| Formula | Symmetry | Method | Remark | Formation energy per atom [eV atom⁻¹] |
|---|---|---|---|---|
| orthorhombic WTa2CN2 | Amm2, No. 38 | vdW-DF | doubtful: it includes the strain energy of another functional's geometry | -0.91 |